At the HSE06 level, a silicon vacancy close to the Si(001)/Si₂N₂O interface (3.5 Å into the Si from interface 2, at a site bonded to 4 Si) (remark: one site in one model; one charge is only metastable; includes a wider rearrangement of the stack; its rebonding leaves an atom further out short of a bond; this method missed its lab check) shows an optical (vertical) transition level ε_opt(+2→+1) above the valence band edge of Si of -0.01 eV, a Franck-Condon relaxation energy in charge state +1 after the vertical transition from +2 of 0.31 eV and a ΔQ (+2/+1) of 2.5 amu^½ Å.
At the HSE06 level, near-interface H interstitial in SiO₂/Si(001) (0.5 Å into the Si from interface 1, bonded to 2 Si at charge +1, bonded to 1 Si at charge -1) (remark: one site in one model; its depth differs with its charge; this method missed its lab check; includes rebonding) shows an optical (vertical) transition level ε_opt(0→-1) above the valence band edge of Si of 1.28 eV, a Franck-Condon relaxation energy in charge state -1 after the vertical transition from 0 of 0.44 eV and a ΔQ (0/-1) of 7.1 amu^½ Å.